Calculated properties

rev-vdW-DF2//r2SCAN+rVV10 predicts that the reaction Al(acac)* + F* + Hacac(g) → Al(acac)2* + HF(g) at a top Al atom (originally bonded to 2 O and 2 F) on amorphous Al₂O₃ film surface carrying 7.2 fluorine atoms per nm² (simulation cell with a 1.11 nm² cross-section parallel to the surface) (remark: not checked against measurements; crowded by its periodic images; one patch of a glass that a learned potential made; the surface is metastable, as it has a lower form) has a reaction energy of the ligand's uptake of 0.18 eV.

r2SCAN+rVV10 gives the reaction Hf(NMe2)* + F* + Ga(NMe2)3(g) → Hf(NMe2)2* + GaF(NMe2)2(g) at a top Hf atom (originally bonded to 5 F and 1 O) on amorphous HfO₂ film surface carrying 6.7 fluorine atoms per nm² (simulation cell with a 1.19 nm² cross-section parallel to the surface) (remark: not checked against measurements; one patch of a glass that a learned potential made; the surface is metastable, as it has a lower form) a reaction energy of the ligand's uptake of 0.06 eV.

rev-vdW-DF2//r2SCAN+rVV10 predicts that the reaction GaBr2* + F* + SiBr4(g) → GaBr3* + SiFBr3(g) at a top Ga atom (originally bonded to 3 F and 2 O) on fluorinated β-Ga2O3(010), with 11.6 F per nm² (1.37 nm² cell) (remark: not checked against measurements; a state may be metastable; the surface is metastable, as it has a lower form) has a reaction energy of the ligand's uptake of -0.40 eV.

rev-vdW-DF2//r2SCAN+rVV10 gives the reaction Zn(py)* + pyridine(g) → Zn(py)2* (py = pyridine) at a top Zn atom (originally bonded to 5 F) on ZnF₂ surface with (110) orientation (simulation cell with a 1.65 nm² cross-section parallel to the surface) (remark: not checked against measurements; a state may be metastable) a reaction energy of the ligand's uptake of -0.59 eV.